We ran PET-MAD-S 1.6 (machine-learned potential) on Mg2SrAs2 in I4/mmm and found that its elastic constant C11 is 109.3 GPa, its elastic constant C12 is 13.49 GPa, its elastic constant C13 is 17.77 GPa, its elastic constant C33 is 87.79 GPa and its elastic constant C44 is -1.47 GPa. We ran r²SCAN on KCdSb in P63/mmc (remark: doubtful: two programs disagree under PBEsol) and found that its lattice constant c is 10.26 Å. When NbZrGe2Sb2 in P4mm is calculated with rev-vdW-DF2, the density of states within about 0.2 eV of the Fermi level is 0.303 states/eV per atom. We ran MACE-MPA-0 (machine-learned potential) on Cu5Cr in P4/mmm (remark: not the ground state) and found that its bulk modulus is 126 GPa.